DFT results

With r²SCAN+U, we obtain for Mn2Cr3MoO8 (space group R-3m) (remark: the magnetic order is undecided) a magnetization M of 0.43 μB/atom. With HSE06, we obtain for orthorhombic BaAl₂Se₂S₂ (space group Fddd) a magnetization M of 0.00 μB/atom. With r2SCAN, we obtain for triclinic KMoS₂ (space group P1̄) a magnetization M of 0.00 μB/atom. With PBE, we obtain for rhombohedral Cd₂MnTiO₆ (space group R3) a magnetization M of 0.00 μB/atom. Calculations on P4S3Br2 (space group Cm) with r²SCAN+D4 yield a magnetization M of 0.00 μB/atom. Calculations on orthorhombic LiSrCa₂Ag (space group Amm2) with r2SCAN yield a magnetization M of 0.00 μB/atom. With r2SCAN, we obtain for rhombohedral Cs₃(TeO₃)I (space group R3m) a magnetization M of 0.00 μB/atom. With r2SCAN, we obtain for hexagonal BeReN₂ (space group P6₃mc) a magnetization M of 0.00 μB/atom. Calculations on In2SbAs (space group Pmc21) with HSE06+D3 yield a magnetization M of 0.00 μB/atom. With r2SCAN, we obtain for monoclinic NaHgAuO₂ (space group Cc) a magnetization M of 0.00 μB/atom. Calculations on triclinic Nd₃C₁₈Se₂F₅ (space group P1) with r²SCAN+rVV10 (remark: 4f moments left out) yield a magnetization M of 0.00 μB/atom. With r²SCAN+U, we obtain for monoclinic nickel metaphosphate (NiP₂O₆) (space group C2/c) a magnetization M of 0.00 μB/atom.